Calculated properties

Sr2GeSe4 in Ama2, wavelength: 589
functional: HSE06 hybrid DFT
refractive index n at 589 nm from the HSE06 band structure: 2.46
birefringence Δn (λ = 589 nm, HSE06 bands): 0.075